Within r2SCAN, InAg (Pm-3m, #221) is found to have a volume per atom of 20.8 Å3/atom.
Within r2SCAN, Ti₃La₂O₉ (Pmmm, #47) is found to have a K_0 of 198 GPa.